compound  symmetry  functional  result
RbPdPu₂S₄  Cmcm, no. 63  r²SCAN  average partial charge on rubidium by Bader partitioning 0.81 e; average partial charge on palladium by Bader partitioning 0.05 e; average partial charge on plutonium by Bader partitioning 1.81 e; average partial charge on sulfur by Bader partitioning -1.12 e
RbCuUSe₃  Cmcm, no. 63  r2SCAN+rVV10  average partial charge on rubidium by Bader partitioning 0.81 e; average partial charge on copper by Bader partitioning 0.33 e; average partial charge on uranium by Bader partitioning 1.95 e; average partial charge on selenium by Bader partitioning -1.03 e